DFT results

Calculations on In2HfN3 in P-3m1, trigonal with PET-OMat-S (machine-learned potential) (remark: without LO-TO splitting) yield a highest zone-center phonon of 442 cm-1.

With HSE, we obtain for In4AsBi3 in P-43m, cubic (on the lattice of Ga4AsBi3) a density of states within about 0.2 eV of the Fermi level of 0.010 states/eV per atom.

Calculations on ordered AlSb0.75As0.25 in P-43m, cubic with r²SCAN yield an electron effective mass of 0.19 m_e.

Calculations on Au2In3Sn in R3m, rhombohedral with GGA-PBEsol yield a density of states within about 0.2 eV of the Fermi level of 0.358 states/eV per atom, a shear modulus (Hill average) of 20.97 GPa, a Young's modulus (Hill average) of 57.40 GPa, an elastic constant C11 of 102.0 GPa, an elastic constant C12 of 60.97 GPa and an elastic constant C13 of 57.37 GPa.